cubic Ca3Ge4Ir4 (space group I-43m) by PBEsol + SOC → phonon energy below which half of the resistivity at 77 K lies 10 meV
tetragonal CuF2La2N2 (space group I4/mmm), at T = 600 K by r2SCAN → median free path (heat carriers) 6.4 nm, median speed (heat carriers) 2.8 km/s, median lifetime (heat carriers) 2.6 ps
hexagonal Ag2Ba2PSb (space group P-6m2), conduction-band electrons by r²SCAN + SOC (remark: The undoped crystal's own electrons and holes change the coefficient by 10 μV/K or more up to 10¹⁸ per cm³ at 300 K, up to 10²⁰ at 600 K and up to 10²⁰ at 900 K, and the second set's often at heavier doping and lower temperature too. Those values, of which some even have their sign reversed, hang on the gap, and on giving electrons and holes the same relaxation time. r2SCAN usually makes a gap too narrow. HSE06 gives these bands a gap of 0.38 eV) → highest power factor over relaxation time (with a coefficient of at least 100 microvolt per K, 300 K) 16 ×10¹⁰ W/(m K² s)
YMgAl (space group P-62m) by HSE06 + SOC → undoped conductivity over relaxation time (a, 300 K) 47 ×10¹⁸ per Ω m s, undoped conductivity over relaxation time (a, 600 K) 49 ×10¹⁸ per Ω m s, undoped conductivity over relaxation time (a, 900 K) 53 ×10¹⁸ per Ω m s, undoped conductivity over relaxation time (c, 300 K) 140 ×10¹⁸ per Ω m s, undoped conductivity over relaxation time (c, 600 K) 140 ×10¹⁸ per Ω m s, undoped conductivity over relaxation time (c, 900 K) 130 ×10¹⁸ per Ω m s